Calculated properties

r²SCAN+rVV10 gives ordered MgSe$_{0.75}$S$_{0.25}$ (No. 25) a shear modulus of 18 GPa and a Young's modulus (Y) of 49 GPa.